Calculations on TaNb3Ru (space group Cm) with r²SCAN yield an average DOS within approximately ±0.4 eV of the Fermi level of 0.650 states/eV per atom and an excess enthalpy over a mechanical mixture of R-3m Nb4Ru and R-3m Ta4Ru of 16.99 meV per atom.
Calculations on Cd_In (4-fold site) in tetragonal In5S8 (space group I-4m2) (1 in 10) with HISS yield an average DOS within approximately ±0.4 eV of the Fermi level of 0.718 states/eV per atom.